Calculations on GeMg₄Ni (space group Cmce, No. 64) with r2SCAN yield an energy of formation of -0.2 eV per atom.